Computed values

| compound | space group | case | method | remark | surface energy γ [J m-2] |
|---|---|---|---|---|---|
| Ta₅Nb₄Pt intermetallic | #123 | (101) facet, t_film = 9.6 Å | r²SCAN+SOC | doubtful: it includes the strain energy of another functional's geometry | 2.71 |
| WPt₂Ni₂ intermetallic | #12 | (001) facet, t_film = 8.6 Å | r²SCAN | - | 2.55 |
| CoNi₂Cu intermetallic | #166 | (112̄0) facet, t_film = 7.4 Å | r²SCAN | - | 2.34 |
| Sc₃ZnGa₃Ge₂ (scandium zinc gallium germanide) | #189 | (101̄0) facet, t_film = 5.9 Å | r²SCAN | - | 1.03 |
| TaCoNi₂ intermetallic | #119 | (100) facet, t_film = 9.1 Å | GGA-PBEsol | - | 3.10 |
| CaCoNi₂Ga₄ intermetallic | #166 | (112̄0) facet, t_film = 8.0 Å | r²SCAN | - | 1.28 |
| Sc₄AgIn₂Ga intermetallic | #166 | (101̄0) facet, t_film = 5.6 Å | PET-OMAD-S (machine-learned potential) | - | 1.23 |
| Ti₃MoNi₂ intermetallic | #123 | (110) facet, t_film = 6.6 Å | r²SCAN | - | 2.16 |
| TaSn intermetallic | #198 | (001) facet, t_film = 10.8 Å | rMS-RPBEl | doubtful: it includes the strain energy of another functional's geometry | 1.41 |
| strontium metatantalate (SrTa₂O₆) | #162 | (101̄1) facet, t_film = 10.4 Å | r²SCAN | - | 0.77 |
| CuZn2Al | I4/mmm | (100) surface, 7.5 Å film | PET-OMAD-S (machine-learned potential) | - | 1.19 |
| V₉Cu intermetallic | #65 | (010) facet, t_film = 7.9 Å | GGA-PBEsol | - | 2.57 |
| BaSr₃Zn₂ intermetallic | #99 | (110) facet, t_film = 8.3 Å | r²SCAN | - | 0.47 |
| HfGa2 | Cmmm | (010) surface, 12.7 Å film | MACE-MPA-0 (machine-learned potential) | - | 1.42 |
| Tl₂PtCl₅Br | #107 | (100) facet, t_film = 13.8 Å | BEEF-vdW | doubtful: it includes the strain energy of another functional's geometry | 0.15 |
| Cu2CdSiS4 | I-42m | (100) surface, 10.8 Å film | GGA-PBEsol | - | 0.87 |
| Rb2TeCl2Br4 | I4/m | (101) surface, 12.2 Å film | PET-OMAD-S (machine-learned potential) | doubtful: the cells may differ in a second way, such as a distortion that only some of them made, so their differences needn't come from the stated change | 0.04 |
| Sb₃Te₂ | #166 | (101̄1) facet, t_film = 10.9 Å | GGA-PBEsol | - | 0.36 |
| YAu intermetallic | #63 | (100) facet, t_film = 11.1 Å | r²SCAN | - | 1.20 |
| MoRh₂ intermetallic | #62 | (001) facet, t_film = 16.4 Å | GGA-PBEsol | - | 3.21 |
| Y₂IrIn intermetallic | #123 | (110) facet, t_film = 7.3 Å | SevenNet-0 (machine-learned potential) | - | 0.90 |
| Sc₂PtPd intermetallic | #225 | (110) facet, t_film = 9.2 Å | GGA-PBEsol | - | 1.32 |
| SrCa₂Ga₂ intermetallic | #139 | (100) facet, t_film = 9.7 Å | r²SCAN | - | 0.54 |
| YNpSb₂ (yttrium neptunium antimonide) | #123 | (110) facet, t_film = 6.1 Å | PET-OMat-S (machine-learned potential) | - | 0.55 |
| Al5P4Sb | I-4 | (100) surface, 4.4 Å film | BLYP+D3 | doubtful: it includes the strain energy of another functional's geometry | 1.40 |
| Ta₄Mo intermetallic | #87 | (100) facet, t_film = 10.9 Å | r²SCAN | - | 3.04 |
| Sc2InN3 | Cmcm | (001) surface, 6.8 Å film | GGA-PBEsol | - | 1.14 |
| calcium titanate (CaTiO₃) | #148 | (101̄1) facet, t_film = 4.4 Å | GGA-PBEsol | - | 0.94 |
| Mg₄IrPtSi₂ (magnesium iridium platinum silicide) | #187 | (112̄0) facet, t_film = 6.3 Å | LDA | doubtful: it includes the strain energy of another functional's geometry | 1.53 |
| Ag₂CuZn₃ intermetallic | #65 | (010) facet, t_film = 12.6 Å | WC | doubtful: it includes the strain energy of another functional's geometry | 1.56 |
| YScCr2O8 | I-4m2 | (100) surface, 3.5 Å film | PET-OMat-S (machine-learned potential) | - | 0.54 |
| MnFe₂PdNi₂ intermetallic | #123 | (110) facet, t_film = 7.4 Å | BEEF-vdW | doubtful: it includes the strain energy of another functional's geometry | 1.82 |